First-principles data

r²SCAN+D3(BJ) run on Sn2ZrSe6 [P-3m1, #164], P_Se center (site 3 of 3), 1 out of 24 finished: unit-cell parameter a = 3.801 Å, lattice parameter c = 18.66 Å, average distance from the impurity site to the 3 nearest atoms = 2.624 Å, relative variation of the volume per atom = -0.648 %
HSE run on Sr3Pd4Sn7 [P-1] finished: average DOS within approximately ±0.4 eV of the Fermi level = 0.370 states/eV per atom
GGA-PBEsol run on Zn2IrTa(100) slab [I-4m2, #119], thickness t = 6.3 Å finished: computed band-gap energy = 0.00 eV
optB88-vdW run on PtNi2 [Cmcm], (010) surface, 11.0 Å film (remark: doubtful: it includes the strain energy of another functional's geometry) finished: surface formation energy = 2.30 J/m²
SevenNet-l3i5 (machine-learned potential) run on B2 FeSi, Cu_Si center, 1 out of 16 finished: energy of substitution = 0.58 eV
BEEF-vdW run on SnHgCu2Se4 [Pmn2_1, #31], Pb_Sn center, 1 out of 4 (remark: doubtful: the k-points may have missed a band edge, or a crossing of bands) finished: computed E_gap (HOMO-LUMO) = 0.052 eV
HSE12+SOC run on MoW2ZrN2(110) slab [P4mm, #99], thickness t = 4.3 Å (remark: doubtful) finished: average DOS within approximately ±0.2 eV of the Fermi level = 0.518 states/eV per atom
vdW-DF2 run on VCo2Pt [R-3m] finished: average DOS within approximately ±0.4 eV of the Fermi level = 0.828 states/eV per atom, degree of spin polarisation around EF = -17.28 %, maximum local spin moment = 0.642 Bohr magnetons